r2SCAN gives LaZn2Sn2 in Cmcm, no. 63 a DOS at the Fermi level of 0.30 per eV per atom.
r2SCAN gives Cr7Te8 in C2/m, no. 12 a net spin moment of 1.73 μ_B/atom.
r2SCAN predicts that Y2InB2 in Cmmm has a number of electrons in occupied 2p states per B atom of 2.5 and an occupied B 2p band center relative to the Fermi level of -3.50 eV.
r2SCAN gives La2WC3 in Cmce a mean net atomic charge of La from Bader analysis of 1.74 e, a mean net atomic charge of W from Bader analysis of 1.63 e and a mean net atomic charge of C from Bader analysis of -1.70 e.
r2SCAN gives TiIr in Pm-3m an absolute local spin moment on Ti including SOC of 0.21 Bohr magnetons, an absolute local spin moment on Ir including SOC of 0.44 Bohr magnetons and a net spin magnetisation including spin-orbit coupling of 0.68 μB per formula unit.
r2SCAN gives NiPd2Pt in C2/m, no. 12 a plasma frequency ω_p of 5.47 eV, an rms band velocity at the Fermi level of 4.24 ×10⁵ m/s, a ρλ of 8.86 ×10⁻¹⁶ Ω m², a minimum plasma energy ħω_p of 4.53 eV, a maximum plasma energy ħω_p of 6.48 eV and a product of resistivity and electron mean free path along the most favourable axis of 6.56 ×10⁻¹⁶ Ω m².
r2SCAN+rVV10 gives Sn2SeS3 in R-3m an in-plane (ab) hole effective mass of 1.5 m₀ and an effective hole mass along the crystallographic c axis of 0.70 m₀.
r2SCAN predicts that Ir2Si3 in P63/mmc, no. 194 has an abs. cross section per particle volume (small sphere in water, 400–700 nm) of 18 μm²/μm³ and an abs. cross section per particle volume (small sphere in water, 700–1350 nm) of 7.1 μm²/μm³.
r2SCAN predicts that Ti6Sb2S in P-62m, no. 189 has an abs. cross section per particle volume (small sphere in water, 400–700 nm) of 16 μm²/μm³ and an abs. cross section per particle volume (small sphere in water, 700–1350 nm) of 3.7 μm²/μm³.
HSE06 predicts that Rb2KV2F7 in I4/mmm, no. 139 has a calculated bandgap energy of 3.40 eV.
r2SCAN+rVV10 gives ytterbium oxybromide in P4/nmm, no. 129 a modulus of rigidity (G) of 29.1 GPa, a Young's modulus of elasticity of 71.1 GPa, a Poisson's ratio of 0.22, a density ρ of 7.65 g/cm3, a modulus of hydrostatic compression of 29.7 GPa and a universal anisotropy index A^U of 3.5. In the lab, it shows a density of 7.504 g/cm³.
r2SCAN gives La6CoRh2Pd in R3, no. 146 a shortest La–Co bond length of 2.76 angstrom, a shortest La–Rh bond length of 2.87 angstrom and a shortest La–Pd bond length of 2.98 angstrom.
r2SCAN+rVV10 predicts that C16H18 in C2/c has an electron effective mass m_n* (density of states) of 3.1 m₀, a conduction band effective density of states N_c at 300 K of 1.4e+20 cm⁻³, an energy separation to the next conduction band of 0.00 eV, an effective hole mass of 26 m₀, an effective hole mass for density of states calculations of 22 m₀ and an effective density of states at the valence band edge at 300 K of 2.5e+21 cm⁻³.
r2SCAN+rVV10 gives CsUSe3 in Pm-3m a number of electrons in occupied 5p states per Cs atom of 6.0, an occupied Cs 5p band centre relative to the VBM of -7.82 eV, a number of electrons in occupied 6d states per U atom of 2.7, a number of electrons in occupied 5f states per U atom of 2.9, an occupied U 5f band centre relative to the VBM of -1.23 eV and a number of electrons in occupied 4p states per Se atom of 4.4.
r2SCAN+rVV10 gives BeBrCl in Ima2, no. 46 an effective hole mass parallel to a of 2.8 m₀, an effective hole mass along the crystallographic c axis of 14 m₀ and a hole effective mass along b of 18 m₀.
r2SCAN gives Sc2ZrRh5Si2 in P4/mbm an unscreened plasma energy of the conduction electrons of 4.10 eV, a smallest eigenvalue of the unscreened plasma frequency tensor of 1.49 eV, an energy of the lowest-lying plasmon of 18.23 eV, a solar energy absorption of an opaque layer of 45 %, a daylight transmission at 10 nm thickness of 27 % and a hyperbolic bandwidth of 0.00 eV.
r2SCAN+U shifted to the HSE06 gap predicts that NdCrO3 in Pnma (remark: 4f levels left out) has a direct absorption onset at α = 1 μm⁻¹ of 4.67 eV, a calculated excess of the optical onset over the energy gap of 0.27 eV, a direct absorption onset at α = 10 μm⁻¹ of 5.25 eV, a direct optical absorption coefficient α at λ = 589 nm of 0.00 per μm and an ideal solar cell efficiency η (thickness L = 0.5 μm, direct absorption) of 0.0 %.
r2SCAN+rVV10 shifted to the HSE06 gap gives Pr(HPO3)(H2PO2)·2H2O in P212121 a static refractive index n(0) of 1.60, a high-frequency dielectric constant ε_∞ of 2.55, a n at 589 nm of 1.61, an optical anisotropy Δn in the long-wavelength limit of 0.024, a 589 nm birefringence of 0.025 and an Abbe value of 63.
r2SCAN gives Sr2RuGa3 in P63/mmc, no. 194 a mean ε2 over 800–2500 nm (interband only, no Drude term) of 28.
r2SCAN+U gives Ba2V(BO3)2 in C2/m, no. 12 an elastic modulus c46 of 13.9 GPa.
r2SCAN+U gives Ag3PuCl6 in R-3 a calculated bandgap energy of 1.85 eV.
r2SCAN predicts that ZrRu4Sn3 in I4/mmm, no. 139 has an E_f of -0.36 eV per atom.
r2SCAN+U predicts that KPuO3 in Pm-3m, no. 221 has a shortest Pu–O bond length of 2.13 angstrom and a shortest K–O bond length of 3.02 angstrom.
r2SCAN predicts that Y2Cu3Zn4 in Fmmm has a L* of 87, a colour parameter a* of 0.00, a CIELAB b* (+ yellow, − blue) of 1 and a C* of 1.
r2SCAN predicts that La5AlSi2O13 in Pm, no. 6 has a shortest Si–O bond length of 1.62 angstrom, a shortest Al–O bond length of 1.74 angstrom and a shortest La–O bond length of 2.31 angstrom.
r2SCAN+rVV10 predicts that Cs3Er2NpS6 in C2/m, no. 12 has a hole effective mass along b of 3.8 m₀ and an effective hole mass parallel to a of 10 m₀.
r2SCAN gives VCoIr2 in P4/mmm, no. 123 a largest on-site spin moment (sphere-integrated) of 1.38 Bohr magnetons.
r2SCAN+rVV10 predicts that Al(HPO4)(H2PO4)·H2O in P21/c, no. 14 has a mean net atomic charge of Al from Bader analysis of 2.63 e, a mean net atomic charge of H from Bader analysis of 0.66 e, a mean net atomic charge of P from Bader analysis of 3.91 e and a mean net atomic charge of O from Bader analysis of -1.53 e.
r2SCAN+rVV10 gives BPSe4 in I222, no. 23 (remark: elastically unstable) an elastic modulus c44 of 13.5 GPa, an elastic modulus c55 of 4.1 GPa and an elastic modulus c66 of -0.7 GPa.
r2SCAN predicts that Y2Cu2Ag in Cmmm, no. 65 has an elastic modulus c44 of 17.8 GPa, an elastic modulus c55 of 28.3 GPa and an elastic modulus c66 of 23.1 GPa.
r2SCAN predicts that Am4Pd3Cu in Pmm2, no. 25 has a number of electrons in occupied 6d states per Am atom of 1.8, an occupied Am 6d band center relative to the Fermi level of -2.34 eV, a number of electrons in occupied 5f states per Am atom of 6.7, an occupied Am 5f band center relative to the Fermi level of -0.54 eV, a number of electrons in occupied 4d states per Pd atom of 9.3 and an occupied Pd 4d band center relative to the Fermi level of -3.26 eV.
r2SCAN+U+rVV10 gives CrH2F2 in C2/m, no. 12 a hole effective mass at 9° from the a axis of 15 m₀.